{"compound": "ordered Hf0.2Zr0.8C", "space_group": "I4/mmm", "system": "neutral C_i, 50 atoms per supercell, pure elements as reference", "method": "DFT-PBEsol", "defect formation enthalpy ΔHf [eV]": 3.5}
{"compound": "SbTeS", "space_group": "P-1", "method": "SOGGA", "calculated band gap Eg [eV]": 0.0}